Calculated properties

pristine Ru(0001) against a methylated amorphous SiO2 model of SiOCH bearing 2.8 Si-CH3 and 1.4 OH groups per nm², initial uptake of tricarbonyl(2,3-dimethylbutadiene)ruthenium after the inhibitor trimethoxy(propyl)silane (100 Pa; a layer with a one-molecule gap in each cell wherever it stays), precursor at 10 Pa
functional: transition-state theory on r²SCAN+rVV10 (no better than guessing on published processes)
remark: this method missed its lab check on sticking probabilities; first steps on ideal surfaces, not a film's selectivity; one patch of a glass that a learned potential made; the slab may have a lower form; this approach missed its lab check on selectivity; uptake on Ru(0001) is rough; uptake on SiOCH may be too low
log10 of the Ru(0001)/SiOCH uptake rate ratio at 150 °C: 13.3